DFT results

r2SCAN with HSE06 band edges predicts that an O vacancy (V_O) in Ca4AsPO (space group I4mm) (remark: further charges may be stable) has a unpaired electrons (charge +2) of 0.00, a unpaired electrons (charge +1) of 1 and a unpaired electrons (charge 0) of 0.00.

r2SCAN+rVV10 with HSE06 band edges predicts that antisite Sb on the Al sublattice (Sb_Al) in gallium aluminum antimonide (GaAl2Sb3) (space group Cc) (4a (0.0, 0.42, 1.0)) has a unpaired electrons (charge +2) of 0.00, a unpaired electrons (charge +1) of 1, a unpaired electrons (charge 0) of 0.00, a unpaired electrons (charge -1) of 1 and a unpaired electrons (charge -2) of 0.00.

r2SCAN with HSE06 band edges predicts that a Rh vacancy (V_Rh) in bismuth rhodium selenide (BiRhSe) (space group P2_13) (remark: further charges may be stable) has a unpaired electrons (charge 0) of 1, a unpaired electrons (charge -1) of 0.00 and a unpaired electrons (charge -2) of 1.

r2SCAN with HSE06 band edges gives Cu at an interstitial site (Cu_i) in gallium trifluoride (GaF3) (space group R-3c) (remark: further charges may be stable) a unpaired electrons (charge +3) of 2, a unpaired electrons (charge +2) of 1, a unpaired electrons (charge +1) of 0.00 and a unpaired electrons (charge 0) of 1.

r2SCAN with HSE06 band edges gives Si on V's site in wolframite-type InVO4 (space group P2/c) a unpaired electrons (charge +2) of 1, a unpaired electrons (charge +1) of 0.00, a unpaired electrons (charge 0) of 1 and a unpaired electrons (charge -1) of 0.00.

r2SCAN with HSE06 band edges gives W on the Ga site (W_Ga) in wurtzite gallium(III) nitride (remark: further charges may be stable) a unpaired electrons (charge +3) of 0.00, a unpaired electrons (charge +2) of 1 and a unpaired electrons (charge +1) of 2.

r2SCAN+rVV10 with HSE06 band edges gives N on the S site (N_S) in Ag3NbSe2S2 (space group Cmm2) (remark: further charges may be stable) a unpaired electrons (charge 0) of 1 and a unpaired electrons (charge -1) of 0.00.

r2SCAN+rVV10 with HSE06 band edges predicts that a Zn vacancy (V_Zn) in cadmium zinc telluride (Cd3ZnTe4) (space group P-43m) (remark: further charges may be stable) has a unpaired electrons (charge -1) of 1 and a unpaired electrons (charge -2) of 0.00.

r2SCAN+rVV10 with HSE06 band edges gives a native Ge interstitial (Ge_i) in Cs2RbGe2Br7 (space group C2/m) (remark: further charges may be stable) a unpaired electrons (charge +2) of 0.00, a unpaired electrons (charge +1) of 1 and a unpaired electrons (charge 0) of 0.00.

r2SCAN+rVV10 with HSE06 band edges predicts that S on the F site (S_F) in tritin octafluoride (Sn3F8) (space group P2_1/c) (4e (0.31, 0.04, 0.14)) has a unpaired electrons (charge +3) of 0.00, a unpaired electrons (charge +2) of 1, a unpaired electrons (charge +1) of 0.00, a unpaired electrons (charge 0) of 1 and a unpaired electrons (charge -1) of 0.00.

r2SCAN with HSE06 band edges gives Li on the Zn site (Li_Zn) in MgZn2(AsO4)2 (space group P2_1/c) (remark: further charges may be stable) a unpaired electrons (charge 0) of 1 and a unpaired electrons (charge -1) of 0.00.

r2SCAN with HSE06 band edges gives antisite Si on the Zn sublattice (Si_Zn) in Zn2Si2AsP3 (space group C2) a unpaired electrons (charge +2) of 0.00, a unpaired electrons (charge +1) of 1 and a unpaired electrons (charge 0) of 0.00.

r2SCAN with HSE06 band edges predicts that Li on the Zn site (Li_Zn) in Ca3Zn3Te2O12 (space group Ia-3d) (remark: further charges may be stable) has a unpaired electrons (charge 0) of 1 and a unpaired electrons (charge -1) of 0.00.

r2SCAN+rVV10 with HSE06 band edges gives F on the Te site (F_Te) in Mg4TeSe2S (space group P-4m2) a unpaired electrons (charge +1) of 0.00, a unpaired electrons (charge 0) of 1 and a unpaired electrons (charge -1) of 0.00.

r2SCAN with HSE06 band edges predicts that Al on the Sn site (Al_Sn) in NaSn2(PO4)3 (space group R-3c) (remark: further charges may be stable) has a unpaired electrons (charge 0) of 1 and a unpaired electrons (charge -1) of 0.00.

r2SCAN+rVV10 with HSE06 band edges predicts that a Zn vacancy (V_Zn) in magnesium zinc telluride (MgZnTe2) (space group P-4m2) (remark: further charges may be stable) has a unpaired electrons (charge +2) of 0.00, a unpaired electrons (charge -1) of 1 and a unpaired electrons (charge -2) of 0.00.